DFT results

| Compound | Symmetry | Functional | Remark | Formation energy [eV per atom] |
|---|---|---|---|---|
| Ca2 F6 Sr1 | P-31m, no. 162 | DFT (LDA) | - | -4.08 |
| Ti3NbC4 | R-3m | hybrid DFT (HSE06) | - | -0.96 |
| Hf1 S6 Se2 Ti1 Zr2 | Cm, no. 8 | DFT (LDA) | doubtful: it includes the strain energy of another functional's geometry | -1.53 |
| Hf2PdAu3 | P4mm | AM05 | doubtful: it includes the strain energy of another functional's geometry | -0.71 |
| MgCd5S2Te4 | P3m1 | SOGGA | - | -0.45 |
| Ti4MoIr3 | P4/mmm | SevenNet-l3i5 (machine-learned potential) | - | -0.75 |
| O1 Ti1 V1 Zr1 | Immm, no. 71 | DFT (r2SCAN) | - | -1.36 |
| Al2 Ga3 N3 P2 | R3m, no. 160 | DFT (r2SCAN) | - | -0.56 |